Computed values

## ordered Sn0.25Si1.25Ge0.5C (space group Pm), neutral Si vacancy defect (site 3 of 5), 24-atom cell, from the pure elements
DFT-LDA results
remark: doubtful: it includes the strain energy of another functional's geometry
defect formation enthalpy ΔHf: -0.5 eV

## ZrSnS3Se (space group C2/m), neutral S on the Sn site (next to 6 S), 24-atom cell, from the pure elements
GGA-PBEsol results
defect formation enthalpy ΔHf: 2.4 eV

## NbMo2ReS8 (space group Imm2), neutral native Nb interstitial, 24-atom cell, from the pure elements
r²SCAN+D3(BJ) results
remark: doubtful: the cells may differ in a second way, such as a distortion that only some of them made, so their differences needn't come from the stated change
defect formation enthalpy ΔHf: 0.2 eV

## Ca3Pd4Al4 (space group I-42m), neutral Al vacancy defect, 33-atom cell, from the pure elements
optB88-vdW results
remark: doubtful: it includes the strain energy of another functional's geometry
defect formation enthalpy ΔHf: 1.1 eV

## Ca2Pd3Si (space group R-3m), neutral Ca vacancy defect, 24-atom cell, from the pure elements
r²SCAN results
defect formation enthalpy ΔHf: 1.3 eV

## TiNb2Cu (space group P4mm), neutral interstitial H, 32-atom cell, from the pure elements
HSE results
remark: doubtful: it includes the strain energy of another functional's geometry
defect formation enthalpy ΔHf: -0.5 eV

## Ti4VO8 (space group C2/m), neutral Ti vacancy defect (site 1 of 3), 26-atom cell, from the pure elements
r²SCAN+rVV10 results
defect formation enthalpy ΔHf: 3.1 eV

## MgSn2O3 (space group Pmmn), neutral Mg vacancy defect, 24-atom cell, from the pure elements
rVV10 results
defect formation enthalpy ΔHf: 5.0 eV

## ZrSn2Se6, neutral Se on the Sn site in a sheet, 36-atom cell, from the pure elements
GGA-PBEsol results
defect formation enthalpy ΔHf: 1.2 eV

## ZrNi4P2 (space group P42/mnm), neutral Ni vacancy, 28-atom cell, from the pure elements
BEEF-vdW results
remark: doubtful: it includes the strain energy of another functional's geometry
defect formation enthalpy ΔHf: 1.0 eV

## Fe6PtNi5 (space group Cmmm), neutral Fe vacancy defect (next to 4 Fe, 6 Ni and 2 Pt), 36-atom cell, from the pure elements
r²SCAN+rVV10 results
remark: doubtful: it includes the strain energy of another functional's geometry
defect formation enthalpy ΔHf: 2.0 eV

## VMoIr6 (space group P-6m2), neutral Ir vacancy defect (site 1 of 2), 24-atom cell, from the pure elements
HSE results
remark: doubtful: it includes the strain energy of another functional's geometry
defect formation enthalpy ΔHf: 3.2 eV

## Sr2AuAg3Al4 (space group P-4m2), neutral Al vacancy defect (site 2 of 3), 30-atom cell, from the pure elements
SevenNet-0 (machine-learned potential) results
defect formation enthalpy ΔHf: 0.8 eV

## CsPb2F5 (space group I4/mmm), neutral interstitial O, 32-atom cell, from the pure elements
r²SCAN+rVV10 results
defect formation enthalpy ΔHf: 1.4 eV

## ordered Sn0.5Ge0.25Si0.25 (space group P-3m1), neutral Ge vacancy defect, 32-atom cell, from the pure elements
PET-OMat-S (machine-learned potential) results
defect formation enthalpy ΔHf: 0.1 eV

## Sn4PtSe10 (space group P-3m1), neutral native Se interstitial, 45-atom cell, from the pure elements
SevenNet-0 (machine-learned potential) results
remark: doubtful: it includes the strain energy of another functional's geometry
defect formation enthalpy ΔHf: 1.1 eV

## Hf4SnSe9Te (space group Cm), neutral Se vacancy defect (site 9 of 9), 30-atom cell, from the pure elements
r²SCAN+D3(BJ) results
defect formation enthalpy ΔHf: 3.4 eV

## SrCu3O4 (space group Cmmm), neutral Sr vacancy defect, 32-atom cell, from the pure elements
r²SCAN results
remark: doubtful
defect formation enthalpy ΔHf: 7.2 eV

## SrLaPSe (space group R3m), neutral native Sr interstitial, 28-atom cell, from the pure elements
vdW-DF-cx results
remark: doubtful: it includes the strain energy of another functional's geometry
defect formation enthalpy ΔHf: 2.9 eV

## V6RhPd (space group Pm-3), neutral C interstitial, 32-atom cell, from the pure elements
r²SCAN results
remark: doubtful: two programs disagree under PBEsol
defect formation enthalpy ΔHf: 1.1 eV

## Y3Pd2 (space group P4/mbm), neutral Pd on the Y site (4-fold site), 30-atom cell, Pd-rich
HSE results
remark: doubtful: it includes the strain energy of another functional's geometry
defect formation enthalpy ΔHf: -2.6 eV

## CuTe2Se2 (space group P-1), neutral interstitial H, 30-atom cell, from the pure elements
PET-OMAD-S (machine-learned potential) results
defect formation enthalpy ΔHf: 0.3 eV

## LaPt3Al2 (space group Cmcm), neutral La interstitial, 24-atom cell, from the pure elements
HSE results
remark: doubtful: it includes the strain energy of another functional's geometry
defect formation enthalpy ΔHf: 2.1 eV

## ordered CuIn0.75Al0.25O2 (space group C2/m), neutral Cu vacancy defect (2-fold site), 32-atom cell, from the pure elements
r²SCAN+D4 results
remark: doubtful: it includes the strain energy of another functional's geometry
defect formation enthalpy ΔHf: 1.3 eV